{"formula": "LiBGeO4", "sg": "I-4", "case": "(100) surface, 11.4 Å film", "xc": "DFT-LDA", "electron affinity [eV]": 4.21}
{"formula": "HZO", "sg": "#7", "xc": "PET-OMat-S (machine-learned potential)", "cell volume per atom [Å³ per atom]": 11.9}